Q: What does r2SCAN on HSE06 geometries give for a substitutional sulfur impurity (S_Si) in Si (charge +1, spin 1/2, about C3v symmetry, nucleus: Si with 3 Si at 2.35 Å and 1 S at 2.42 Å, 3.97 Å from the atom with the most spin) (remark: the isotropic part lacks core polarization)?
A: The isotropic ²⁹Si hyperfine parameter A_iso is -29.5 MHz and the ²⁹Si anisotropic hyperfine parameter b (with A∥ = a + 2b) is -10.7 MHz.

Task: estimate the r2SCAN on HSE06 geometries result for F on O's site next to a vacancy of N in Si2N2O [Cmc21] (charge -1, spin 1/2, about C1 symmetry, nucleus: Si with 1 F at 1.68 Å, 2 N at 1.82 Å and 1 Si at 2.51 Å, with the most spin) (remark: the isotropic part lacks core polarization).
Answer: isotropic ²⁹Si hyperfine parameter A_iso -269 MHz and ²⁹Si anisotropic hyperfine parameter b (with A∥ = a + 2b) -29.0 MHz

Task: estimate the PBEsol on HSE06 geometries result for a boron–nitrogen defect pair (B_C–N_C) in 4H-SiC (4H polytype, charge +1, spin 1/2, on the hexagonal site of C and the quasi-cubic site of C, about C1 symmetry, nucleus: Si with 3 C at 1.89 to 1.90 Å and 1 B at 1.92 Å, 1.92 Å from the atom with the most spin) (remark: the isotropic part lacks core polarization).
Answer: isotropic ²⁹Si hyperfine parameter A_iso 12.5 MHz and ²⁹Si anisotropic hyperfine parameter b (with A∥ = a + 2b) 0.30 MHz

Q: What does DD-PBE0 on HSE06 geometries give for a nitrogen-on-silicon antisite defect (N_Si) in beta-Si3N4 (charge +2, spin 1/2, about Cs symmetry, nucleus: Si with 4 N at 1.72 to 1.73 Å, 1.72 Å from the atom with the most spin, the higher in isotropic coupling's size of 2 such) (remark: the isotropic part lacks core polarization)?
A: The isotropic ²⁹Si hyperfine parameter A_iso is 32.2 MHz and the ²⁹Si anisotropic hyperfine parameter b (with A∥ = a + 2b) is 0.53 MHz.

Task: estimate the DD-PBE0 on HSE06 geometries result for a gallium-on-silicon substitution (Ga_Si) in α-quartz SiO2 (charge 0, spin 1/2, about C1 symmetry, nucleus: Si with 4 O at 1.60 to 1.62 Å, 4.06 Å from the atom with the most spin) (remark: HSE06, which gave the structure, may spread the hole too far; the isotropic part lacks core polarization).
Answer: isotropic ²⁹Si hyperfine parameter A_iso 0.37 MHz and ²⁹Si anisotropic hyperfine parameter b (with A∥ = a + 2b) -0.30 MHz

Task: estimate the hybrid DFT (HSE06) result for a vacancy of Ge next to interstitial F in zinc-blende SiGe [F-43m] (an ordered alloy, charge -2, spin 1/2, about Cs symmetry, nucleus: Si with 1 F at 1.62 Å and 3 Si at 2.33 to 2.34 Å, part of the defect, 4.12 Å from the atom with the most spin) (remark: the isotropic part lacks core polarization).
Answer: isotropic ²⁹Si hyperfine parameter A_iso -0.38 MHz and ²⁹Si anisotropic hyperfine parameter b (with A∥ = a + 2b) -0.43 MHz